Calculated properties

the aqueous equilibrium [Ga(C2HO4)(H2O)5]²⁺ ⇌ [Ga(C2O4)(H2O)4]⁺ + H2O + H⁺, ligand, in any protonation state: oxalate | r2SCAN-D4/SMD//B3LYP-D4 with 12 explicit outer waters (remark: the same calculation in ωB97M-V/SMD missed its lab check; the method's mean absolute error on like measurements is 2.6 log units) | ionisation constant pKa at 25 °C -5.5
acid dissociation [Zn(H₂PO₄)(H₂O)₅]⁺ ⇌ [Zn(HPO₄)(H₂O)₅] + H⁺ in water, ligand, in any protonation state: phosphate | PBE0-D3(BJ)/SMD//B3LYP-D4 with no outer waters and a literature proton hydration energy (remark: the same calculation in ωB97M-V/SMD missed its lab check; the method's mean absolute error on like measurements is 4.1 log units) | ionisation constant pKa at 25 °C 5.6
reaction [FeF(H₂O)₅]²⁺ ⇌ [FeF(OH)(H₂O)₄]⁺ + H⁺ in aqueous solution | LC-ωPBE-D3(BJ)/SMD//B3LYP-D4 with no outer waters and a literature proton hydration energy (remark: the same calculation in ωB97M-V/SMD missed its lab check; the method's mean absolute error on like measurements is 4.1 log units) | ionisation constant pKa at 25 °C -1.7
acid dissociation [SnCl(H₂O)₃]⁺ ⇌ [SnCl(OH)(H₂O)₂] + H⁺ in water | ωB97M-V/SMD//B3LYP-D4 with no outer waters and a literature proton hydration energy (remark: this method missed its lab check; the method's mean absolute error on like measurements is 4.1 log units) | ionisation constant pKa at 25 °C 1.4 | Δ_rG⦵(25 °C) 8.0 kJ mol⁻¹
the aqueous equilibrium [Si(C2H3O2)(OH)3] + H2O ⇌ [Si(C2H3O2)(OH)4]⁻ + H⁺, ligand, in any protonation state: acetate | ωB97M-V/SMD//B3LYP-D4 with no outer waters and a literature proton hydration energy (remark: this method missed its lab check; the method's mean absolute error on like measurements is 4.1 log units) | ionisation constant pKa at 25 °C 7.7 | Δ_rG⦵(25 °C) 44.2 kJ mol⁻¹
the aqueous equilibrium [LaF4(H2O)3]⁻ ⇌ [LaF4(OH)]²⁻ + 2 H2O + H⁺ | LC-ωPBE-D3(BJ)/SMD//B3LYP-D4 with no outer waters and a literature proton hydration energy (remark: the same calculation in ωB97M-V/SMD missed its lab check; the method's mean absolute error on like measurements is 4.1 log units) | ionisation constant pKa at 25 °C 15.0
[MoO₂Cl₂(OH)(H₂O)]⁻ = [MoO₃Cl₂(H₂O)]²⁻ + H⁺ (aqueous) | ωB97M-V/SMD//B3LYP-D4 with 12 explicit outer waters (remark: this method missed its lab check; the method's mean absolute error on like measurements is 1.6 log units) | ionisation constant pKa at 25 °C 1.2 | Δ_rG⦵(25 °C) 7.0 kJ mol⁻¹
reaction [W(OH)₂(H₂O)₄]²⁺ ⇌ [W(OH)₃(H₂O)₃]⁺ + H⁺ in aqueous solution | ωB97M-V/SMD//B3LYP-D4 with 12 explicit outer waters (remark: this method missed its lab check; the method's mean absolute error on like measurements is 1.6 log units) | ionisation constant pKa at 25 °C 3.3 | Δ_rG⦵(25 °C) 18.8 kJ mol⁻¹
aqueous equilibrium [Ce(H2PO4)(H2O)7]²⁺ + H2O ⇌ [Ce(HPO4)(H2O)8]⁺ + H⁺, ligand, in any protonation state: phosphate | ωB97M-V/SMD//B3LYP-D4 with 12 explicit outer waters (remark: this method missed its lab check; the method's mean absolute error on like measurements is 1.6 log units) | ionisation constant pKa at 25 °C 2.2 | Δ_rG⦵(25 °C) 12.4 kJ mol⁻¹
[GeF₄(OH)(H₂O)]⁻ = [GeF₄(OH)₂]²⁻ + H⁺ (aqueous) | ωB97M-V/SMD//B3LYP-D4 with no outer waters and a literature proton hydration energy (remark: this method missed its lab check; the method's mean absolute error on like measurements is 4.1 log units) | ionisation constant pKa at 25 °C 5.7 | Δ_rG⦵(25 °C) 32.3 kJ mol⁻¹
reaction [Ce(NO₃)(H₂O)₇]²⁺ ⇌ [Ce(NO₃)(OH)(H₂O)₆]⁺ + H⁺ in aqueous solution, ligand, in any protonation state: nitrate | r2SCAN-D4/SMD//B3LYP-D4 with 12 explicit outer waters (remark: the same calculation in ωB97M-V/SMD missed its lab check; the method's mean absolute error on like measurements is 2.6 log units; Ce's f orbital was held fixed, which can move it by several kJ/mol) | ionisation constant pKa at 25 °C 2.6
dissociation of [Zn(NH₃)₃(H₂O)₃]²⁺ into [Zn(NH₃)₃(OH)]⁺, H⁺ and 2 H₂O in water | DLPNO-CCSD(T)/CBS//B3LYP-D4 plus ωB97M-V/SMD solvation with no outer waters and a literature proton hydration energy (remark: the same calculation in ωB97M-V/SMD missed its lab check; the method's mean absolute error on like measurements is 4.4 log units) | ionisation constant pKa at 25 °C 2.7
acid dissociation [Ru(C₂H₇O₇P₂)(H₂O)₅]²⁺ ⇌ [Ru(C₂H₆O₇P₂)(H₂O)₄]⁺ + H₂O + H⁺ in water, ligand, in any protonation state: 1-hydroxyethane-1,1-diphosphonate | PBE0-D3(BJ)/SMD//B3LYP-D4 with no outer waters and a literature proton hydration energy (remark: the same calculation in ωB97M-V/SMD missed its lab check; the method's mean absolute error on like measurements is 4.1 log units) | ionisation constant pKa at 25 °C -6.0
loss of H⁺ from the monoanion C₄H₆NO₄⁻ to form the dianion C₄H₅NO₄²⁻ in water, ligand, in any protonation state: iminodiacetate | PBE0-D3(BJ)/SMD//B3LYP-D4 with no outer waters and a literature proton hydration energy (remark: the same calculation in ωB97M-V/SMD missed its lab check; the method's mean absolute error on like measurements is 3.8 log units) | ionisation constant pKa at 25 °C 13.4
addition of H₂O to [OsO₄(OH)]⁻ with loss of H⁺ to form [OsO₄(OH)₂]²⁻ in aqueous media | r2SCAN-D4/SMD//B3LYP-D4 with no outer waters and a literature proton hydration energy (remark: the same calculation in ωB97M-V/SMD missed its lab check; the method's mean absolute error on like measurements is 4.0 log units) | ionisation constant pKa at 25 °C 19.9
reaction [Co(NH₂OH)(H₂O)₅]²⁺ ⇌ [Co(NH₂OH)(OH)(H₂O)₄]⁺ + H⁺ in aqueous solution, ligand, in any protonation state: hydroxylamine | ωB97M-V/SMD//B3LYP-D4 with no outer waters and a literature proton hydration energy (remark: this method missed its lab check; the method's mean absolute error on like measurements is 4.1 log units) | ionisation constant pKa at 25 °C 4.4 | Δ_rG⦵(25 °C) 25.0 kJ mol⁻¹
reaction [Cd(NH₂OH)(H₂O)₅]²⁺ ⇌ [Cd(NH₂OH)(OH)(H₂O)₄]⁺ + H⁺ in aqueous solution, ligand, in any protonation state: hydroxylamine | r2SCAN-D4/SMD//B3LYP-D4 with no outer waters and a literature proton hydration energy (remark: the same calculation in ωB97M-V/SMD missed its lab check; the method's mean absolute error on like measurements is 4.0 log units) | ionisation constant pKa at 25 °C 6.6
the aqueous equilibrium [MoO2F2(H2O)2] ⇌ [MoO2F2(OH)]⁻ + H2O + H⁺ | LC-ωPBE-D3(BJ)/SMD//B3LYP-D4 with no outer waters and a literature proton hydration energy (remark: the same calculation in ωB97M-V/SMD missed its lab check; the method's mean absolute error on like measurements is 4.1 log units) | ionisation constant pKa at 25 °C 1.9
the aqueous equilibrium C5H8NO4⁻ ⇌ C5H7NO4²⁻ + H⁺, ligand, in any protonation state: L-glutamate | ωB97M-V/SMD//B3LYP-D4 with 12 explicit outer waters (remark: the method's mean absolute error on like measurements is 1.1 log units) | ionisation constant pKa at 25 °C 9.7 | Δ_rG⦵(25 °C) 55.2 kJ mol⁻¹
the aqueous equilibrium [ZrF(OH)3(H2O)2] ⇌ [ZrF(OH)4(H2O)]⁻ + H⁺ | ωB97M-V/SMD//B3LYP-D4 with 12 explicit outer waters plus a DLPNO-CCSD(T) correction found without them (remark: the same calculation in ωB97M-V/SMD missed its lab check; the method's mean absolute error on like measurements is 1.9 log units) | ionisation constant pKa at 25 °C 5.0
the aqueous equilibrium [Co(C4H4O6)(H2O)3] ⇌ [Co(C4H3O6)(H2O)3]⁻ + H⁺, ligand, in any protonation state: L-tartrate | r2SCAN-D4/SMD//B3LYP-D4 with no outer waters and a literature proton hydration energy (remark: the same calculation in ωB97M-V/SMD missed its lab check; the method's mean absolute error on like measurements is 4.0 log units) | ionisation constant pKa at 25 °C 10.7
reaction [NbO(C₂H₃O₂)(OH)₂(H₂O)] + H₂O ⇌ [NbO(C₂H₃O₂)(OH)₃(H₂O)]⁻ + H⁺ in aqueous solution, ligand, in any protonation state: acetate | ωB97M-V/SMD//B3LYP-D4 with 12 explicit outer waters (remark: this method missed its lab check; the method's mean absolute error on like measurements is 1.6 log units) | ionisation constant pKa at 25 °C 1.7 | Δ_rG⦵(25 °C) 9.6 kJ mol⁻¹
acid dissociation [La(OH)₂(H₂O)₅]⁺ ⇌ [La(OH)₃(H₂O)₄] + H⁺ in water | ωB97M-V/SMD//B3LYP-D4 with no outer waters and a literature proton hydration energy (remark: this method missed its lab check; the method's mean absolute error on like measurements is 4.1 log units) | ionisation constant pKa at 25 °C 14.8 | Δ_rG⦵(25 °C) 84.4 kJ mol⁻¹
the aqueous equilibrium [Si(C6H4O2)(OH)3]⁻ ⇌ [SiO(C6H4O2)(OH)2]²⁻ + H⁺, ligand, in any protonation state: catecholate | DLPNO-CCSD(T)/CBS//B3LYP-D4 plus ωB97M-V/SMD solvation with no outer waters and a literature proton hydration energy (remark: the same calculation in ωB97M-V/SMD missed its lab check; the method's mean absolute error on like measurements is 4.4 log units) | ionisation constant pKa at 25 °C 22.4
loss of H⁺ from C₅H₁₁NO₂S to give C₅H₁₀NO₂S⁻ in water, ligand, in any protonation state: L-methioninate | PBE0-D3(BJ)/SMD//B3LYP-D4 with no outer waters and a literature proton hydration energy (remark: the same calculation in ωB97M-V/SMD missed its lab check; the method's mean absolute error on like measurements is 3.8 log units) | ionisation constant pKa at 25 °C 12.5
protolytic equilibrium [Al(OH)₃(H₂O)₂] ⇌ H⁺ + [Al(OH)₄]⁻ + H₂O in aqueous medium | PBE0-D3(BJ)/SMD//B3LYP-D4 with no outer waters and a literature proton hydration energy (remark: the same calculation in ωB97M-V/SMD missed its lab check; the method's mean absolute error on like measurements is 4.1 log units) | ionisation constant pKa at 25 °C 2.7
the aqueous equilibrium [SbF2(OH)(H2O)2] ⇌ [SbF2(OH)2]⁻ + H2O + H⁺ | PBE0-D3(BJ)/SMD//B3LYP-D4 with no outer waters and a literature proton hydration energy (remark: the same calculation in ωB97M-V/SMD missed its lab check; the method's mean absolute error on like measurements is 4.1 log units) | ionisation constant pKa at 25 °C 5.1
reaction [PbF₂(H₂O)](aq) ⇌ [PbF₂(OH)]⁻(aq) + H⁺(aq) | ωB97M-V/SMD//B3LYP-D4 with 12 explicit outer waters (remark: this method missed its lab check; the method's mean absolute error on like measurements is 1.6 log units) | ionisation constant pKa at 25 °C 8.0 | Δ_rG⦵(25 °C) 45.7 kJ mol⁻¹
protolytic equilibrium [Ge(C₆H₆O₇)(OH)₂(H₂O)₂] ⇌ H⁺ + [Ge(C₆H₅O₇)(OH)₂(H₂O)]⁻ + H₂O in aqueous medium, ligand, in any protonation state: citrate | ωB97M-V/SMD//B3LYP-D4 with 12 explicit outer waters (remark: this method missed its lab check; the method's mean absolute error on like measurements is 1.6 log units) | ionisation constant pKa at 25 °C -1.4 | Δ_rG⦵(25 °C) -8.0 kJ mol⁻¹
loss of H⁺ from C₆H₉NO₆ to give C₆H₈NO₆⁻ in water, ligand, in any protonation state: nitrilotriacetate | DLPNO-CCSD(T)/CBS//B3LYP-D4 plus ωB97M-V/SMD solvation with no outer waters and a literature proton hydration energy (remark: the same calculation in ωB97M-V/SMD missed its lab check; the method's mean absolute error on like measurements is 3.2 log units) | ionisation constant pKa at 25 °C 3.3
reaction [Ru(NH₃)(H₂O)₅]²⁺ ⇌ [Ru(NH₃)(OH)(H₂O)₄]⁺ + H⁺ in aqueous solution | ωB97M-V/C-PCM//B3LYP-D4 with no outer waters and a literature proton hydration energy (remark: the same calculation in ωB97M-V/SMD missed its lab check) | ionisation constant pKa at 25 °C 9.3
reaction [Ti(OH)(H₂O)₅]²⁺ ⇌ [Ti(OH)₂(H₂O)₄]⁺ + H⁺ in aqueous solution | ωB97M-V/C-PCM//B3LYP-D4 with no outer waters and a literature proton hydration energy (remark: the same calculation in ωB97M-V/SMD missed its lab check) | ionisation constant pKa at 25 °C -1.7